formula  case  functional  remark  energy of the initial state relative to the neutral site alone and H2 in the gas [eV]  energy of the transition state relative to the neutral site alone and H2 in the gas [eV]  energy of the final state relative to the neutral site alone and H2 in the gas [eV]
near-interface Si-O bond in monoclinic HfO$_{2}$(001) on a-SiO$_{2}$  0.6 Å into the amorphous SiO2 from interface 2, total charge 0, reaction: Si-O + H2 → Si-H + H-O  RPBE  one path at one site in one model; the bonds that change differ from those named; not checked against measurements  0.10  3.05  2.18
oxygen vacancy near the interface of silicon (110) with SiO$_{2}$  5.0 Å into the amorphous SiO2 from interface 1, total charge 0, reaction: Si-Si + H2 → Si-H + H-Si  r2SCAN+rVV10  one path at one site in one model; not checked against measurements  0.01  2.05  -0.51